Computed values

DFT (r2SCAN) gives an interstitial N atom in niobium carbide (space group Fm$\bar{3}$m, No. 225) (another low site, N takes a site of C and pushes that atom out, N next to 6 Nb and 1 C, host C displaced off the lattice sites, 0.21 Å from the nearest ideal C site) a vibrational energy ħω of N in the fixed host (lowest of three modes) of 48 meV, a vibrational energy ħω of N in the fixed host (middle of three modes) of 50 meV and a vibrational energy ħω of N in the fixed host (highest of three modes) of 60 meV.